Simulation summary

a-Al2O3 with OH coverage of 7.2 nm⁻², surface Al atom (bonded to 4 O, and to O of the adsorbate; 1.8 Å below the adsorbate-free surface's top heavy atom) beside reacted CF3COOH (split into C2F3O2 (on Al) and H (on O)), coverage 0.90 per nm² | PBEsol ΔSCF on r2SCAN+rVV10 geometries (remark: its lab check passed, but had no case like this; one small patch, and a learned potential made the glass; the surface is metastable, as it has a lower form; its calibration, in a metal, may not carry over; other products may be lower) | Al 2p3/2 core-electron binding energy (CEBE) from the adsorbate-free substrate's vacuum level on a scale anchored to one measured line: 79.42 eV
clean NiAl(110), surface Al atom (bonded to 6 Ni and 2 Al, and to N of the adsorbate; 0.4 Å above the adsorbate-free surface's top heavy atom; one of 2 alike) beside intact adsorbed Zr(NMe2)4, coverage 1.08 per nm² | RPBE ΔSCF on r2SCAN+rVV10 geometries (remark: its lab check passed, but had no case like this; its calibration, in a metal, may not carry over) | Al 2p3/2 binding energy (referenced to the Fermi level, calibrated to one measured line): 72.67 eV
AlN(10-10) surface with every topmost Al capped by one NH2 and every topmost N by one H, Al atom (in CH3Al; bonded to C, and to 3 N of the surface) of the adsorbed product of the step N-H* + N-AlMe2* → (N)2AlMe* + CH4 (earlier: AlMe3 monomer binds at N-H and loses Me as CH4), coverage 1.08 per nm² | HSE06 ΔSCF on r2SCAN+rVV10 geometries (remark: its lab check passed, but had no case like this; its calibration, in a metal, may not carry over; the product may have lower forms) | Al 2p3/2 core-electron binding energy (CEBE) from the adsorbate-free substrate's vacuum level on a scale anchored to one measured line: 77.51 eV
bare Al(111), surface Al atom (bonded to 9 Al, and to Mo of the adsorbate; 0.2 Å below the adsorbate-free surface's top heavy atom) beside intact adsorbed MoO2Cl2, coverage 0.91 per nm² | RPBE ΔSCF on r2SCAN+rVV10 geometries (remark: its lab check passed, but had no case like this; partly dissociated, with a bond stretched by over 18%; at best metastable, as a reacted form is lower) | Al 2p3/2 binding energy (referenced to the Fermi level, calibrated to one measured line): 72.22 eV | XPS chemical shift of Al 2p3/2 from the substrate component: -0.43 eV
(101) face of alpha-cristobalite SiO2 carrying 4.9 hydroxyls per square nanometre as single silanols, Al atom (in AlCl3HHfO2; bonded to 2 O, and to 2 O of the surface) of the adsorbed product of the step Al-O-H* + HfCl4 → Al-O-HfCl3* + HCl (earlier: AlMe3 monomer binds at O-H and loses Me as CH4, then H2O replaces the grafted group's Me with OH, releasing CH4 (twice)), coverage 0.61 per nm² | HSE06 ΔSCF on r2SCAN+rVV10 geometries (remark: its lab check passed, but had no case like this; its calibration, in a metal, may not carry over; the product may have lower forms) | Al 2p3/2 core-electron binding energy (CEBE) from the adsorbate-free substrate's vacuum level on a scale anchored to one measured line: 80.22 eV
clean RuAl(110), surface Al atom (bonded to 6 Ru and 3 Al, and to In of the adsorbate; level with the adsorbate-free surface's top heavy atom; one of 2 alike) beside reacted InMe3 (split into CH3In (on Al and Ru) and 2 × CH3 (on Al and Ru)), coverage 1.00 per nm² | PBEsol ΔSCF on r2SCAN+rVV10 geometries (remark: its lab check passed, but had no case like this; its calibration, in a metal, may not carry over; other products may be lower) | Al 2p3/2 binding energy (referenced to the Fermi level, calibrated to one measured line): 71.96 eV
bare Si(100), with buckled dimers (p(2×2)), Al atom (in CH3AlCl; bonded to C and Cl, and to 2 Si of the surface) of reacted AlMe2Cl (split into CH3AlCl (on Si) and CH3 (on Si)), coverage 0.85 per nm² | PBEsol ΔSCF on r2SCAN+rVV10 geometries (remark: its lab check passed, but had no case like this; its calibration, in a metal, may not carry over; other products may be lower) | Al 2p3/2 core-electron binding energy (CEBE) from the adsorbate-free substrate's vacuum level on a scale anchored to one measured line: 77.80 eV